Simulation summary

monoclinic Ca$_{6}$P$_{2}$NCl$_{3}$ (C2/m)
functional: r2SCAN
n-type DOS effective mass: 1.3 m₀
effective DOS N$_{c}$ (T = 300 K): 3.7e+19 per cm³
splitting between the lowest and second-lowest conduction bands: 0.38 eV
hole mass: 3.8 m₀
effective hole mass for density of states calculations: 7.8 m₀
effective density of states for holes at T = 300 K: 5.5e+20 per cm³

Li3Tm3ZrSe8 (R-3m)
functional: r2SCAN
n-type DOS effective mass: 0.88 m₀
effective DOS N$_{c}$ (T = 300 K): 2.1e+19 per cm³
splitting between the lowest and second-lowest conduction bands: 0.02 eV
hole mass: 0.82 m₀
effective hole mass for density of states calculations: 2.7 m₀
effective density of states for holes at T = 300 K: 1.1e+20 per cm³

monoclinic RbCoAsCl$_{6}$ (C2)
functional: r2SCAN+U+rVV10
n-type DOS effective mass: 17 m₀
effective DOS N$_{c}$ (T = 300 K): 1.7e+21 per cm³
energy difference from the first conduction band to the next with the same spin: 0.59 eV
energy distance to the bottom of the conduction band of opposite spin: 0.79 eV
hole mass: 6.0 m₀
effective hole mass for density of states calculations: 4.5 m₀

monoclinic Ca$_{2}$AcSbO$_{6}$ (Pc)
functional: r2SCAN
n-type DOS effective mass: 0.45 m₀
effective DOS N$_{c}$ (T = 300 K): 7.7e+18 per cm³
splitting between the lowest and second-lowest conduction bands: 0.48 eV
hole mass: 5.1 m₀
effective hole mass for density of states calculations: 8.8 m₀
effective density of states for holes at T = 300 K: 6.6e+20 per cm³

KNa3Ag2Sb2 (Pm)
functional: r2SCAN+rVV10
n-type DOS effective mass: 0.33 m₀
effective DOS N$_{c}$ (T = 300 K): 4.9e+18 per cm³
splitting between the lowest and second-lowest conduction bands: 0.33 eV
hole mass: 0.88 m₀
effective hole mass for density of states calculations: 1.0 m₀
effective density of states for holes at T = 300 K: 2.6e+19 per cm³

orthorhombic RbH$_{2}$Cl (Pmmn)
functional: r2SCAN+rVV10
n-type DOS effective mass: 1.4 m₀
effective DOS N$_{c}$ (T = 300 K): 4e+19 per cm³
splitting between the lowest and second-lowest conduction bands: 0.00 eV
hole mass: 4.9 m₀
effective hole mass for density of states calculations: 8.8 m₀
effective density of states for holes at T = 300 K: 6.5e+20 per cm³

RbK2PbCl5 (Immm)
functional: r2SCAN+rVV10
n-type DOS effective mass: 2.3 m₀
effective DOS N$_{c}$ (T = 300 K): 8.8e+19 per cm³
splitting between the lowest and second-lowest conduction bands: 0.56 eV
hole mass: 0.63 m₀
effective hole mass for density of states calculations: 2.4 m₀
effective density of states for holes at T = 300 K: 9.3e+19 per cm³

rhombohedral Ba$_{2}$La$_{2}$CoTe$_{2}$O$_{12}$ (R-3)
functional: r2SCAN+U
n-type DOS effective mass: 0.96 m₀
effective DOS N$_{c}$ (T = 300 K): 2.4e+19 per cm³
energy difference from the first conduction band to the next with the same spin: 0.30 eV
hole mass: 8.4 m₀
effective hole mass for density of states calculations: 8.2 m₀
effective density of states for holes at T = 300 K: 5.8e+20 per cm³